[DFT-r2SCAN] YAu in Cmcm: lattice parameter along the a axis = 3.741 angstrom, b-axis lattice constant = 10.97 angstrom, lattice constant c = 4.637 angstrom, density = 9.976 g/cc, mean nearest-neighbour (NN) spacing = 3.009 angstrom, smallest interatomic separation = 3.009 angstrom
[DFT-r2SCAN] Cd3ZnS2Se2 in P3m1, point defect Bi_Se (next to 4 Cd), 1 in 8: lattice parameter along the a axis = 4.143 angstrom, lattice constant c = 13.98 angstrom, mean dopant–neighbour distance over the 4 closest atoms = 2.804 angstrom, change in average atomic volume = 1.412 %
[DFT-r2SCAN] PtAgO2 in P2/m: lattice parameter along the a axis = 6.245 angstrom, b-axis lattice constant = 3.091 angstrom, lattice constant c = 6.356 angstrom
[HSE06+D3] ordered Sr0.5Ca0.5I2 in P2/m: lattice parameter along the a axis = 7.148 angstrom, b-axis lattice constant = 4.648 angstrom, lattice constant c = 8.082 angstrom, density = 3.929 g/cc, mean nearest-neighbour (NN) spacing = 3.178 angstrom, lattice angle β of the conventional cell = 90.16 degrees
[DFT-r2SCAN] CuHgF5 in C2/m, Zn substituting for Cu, 1 in 4: lattice parameter along the a axis = 7.610 angstrom, b-axis lattice constant = 8.019 angstrom, lattice constant c = 3.822 angstrom, mean dopant–neighbour distance over the 6 closest atoms = 1.974 angstrom, change in average atomic volume = 0.296 %
[DFT-r2SCAN] Ir3Ni4 in I4/mmm: lattice parameter along the a axis = 2.670 angstrom, lattice constant c = 23.86 angstrom
[DFT-r2SCAN] In3Bi3S8 in R-3m, point defect Cd_In (6-fold site), 1 in 6: lattice parameter along the a axis = 8.044 angstrom, lattice constant c = 19.95 angstrom, mean dopant–neighbour distance over the 6 closest atoms = 2.767 angstrom, change in average atomic volume = -0.854 %
[DFT-r2SCAN] Ga3AlP2As2 in Cmm2: lattice parameter along the a axis = 7.863 angstrom, b-axis lattice constant = 7.867 angstrom, lattice constant c = 5.569 angstrom
[DFT-r2SCAN] WO3 in P4/nmm, Hf substituting for W, 12.5% Hf: lattice parameter along the a axis = 5.383 angstrom, lattice constant c = 3.940 angstrom, mean dopant–neighbour distance over the 5 closest atoms = 2.021 angstrom, change in average atomic volume = 2.357 %
[DFT-r2SCAN] Mg6IrZn in I4/mmm: lattice parameter along the a axis = 4.550 angstrom, lattice constant c = 14.46 angstrom
[DFT-PBEsol] HoCoGe2 in Cmcm: lattice parameter along the a axis = 4.110 angstrom, b-axis lattice constant = 16.50 angstrom, lattice constant c = 4.062 angstrom, density = 8.902 g/cc, mean nearest-neighbour (NN) spacing = 2.472 angstrom, smallest interatomic separation = 2.237 angstrom
[DFT-PBEsol] FeCo10Ni in Pmm2: lattice parameter along the a axis = 2.456 angstrom, b-axis lattice constant = 11.98 angstrom, lattice constant c = 4.254 angstrom, density = 9.336 g/cc, mean nearest-neighbour (NN) spacing = 2.435 angstrom, mean interatomic distance between iron and its 12 nearest neighbouring atoms = 2.465 angstrom
[DFT-r2SCAN] Ta4WC5 in I4/mmm: lattice parameter along the a axis = 3.143 angstrom, lattice constant c = 22.19 angstrom, density = 14.66 g/cc, mean nearest-neighbour (NN) spacing = 2.209 angstrom, smallest interatomic separation = 2.194 angstrom
[DFT-r2SCAN] Ru2Ge3 in P-4c2, Ag substituting for Ru (site 1 of 3), 12.5% Ag: lattice parameter along the a axis = 5.811 angstrom, lattice constant c = 9.291 angstrom, mean dopant–neighbour distance over the 6 closest atoms = 2.585 angstrom, change in average atomic volume = 2.801 %
[DFT-PBEsol] V11Ru in C2/m, point defect Hf_V (site 3 of 5), 1 in 22: lattice parameter along the a axis = 7.321 angstrom, b-axis lattice constant = 12.64 angstrom, lattice constant c = 4.220 angstrom, mean dopant–neighbour distance over the 8 closest atoms = 2.684 angstrom, change in average atomic volume = 2.534 %
[DFT-r2SCAN] In3GaAl4P8 in P3m1: lattice parameter along the a axis = 3.972 angstrom, lattice constant c = 26.22 angstrom